[PBEsol] a-SiO2 with 4.1 surface OH sites per nm², band of the twist of CH2 bonded to two C (mixed with the rock of CH3 bonded to C; bend of CH bonded to two C and Ru; one mode per cell) at the reacting site before the step O-H* + O-Ru(EtCp)* → (O)2Ru* + EtCpH (earlier: Ru(EtCp)(dmpd) binds at O-H and loses dmpd as Hdmpd; dmpd = 2,4-dimethylpentadienyl), cell area 1.5 nm² (remark: not checked against measurements; one small patch, and a learned potential made the glass; rough, from few k-points): infrared intensity (per cell, summed over both in-plane directions) = 3.3 km/mol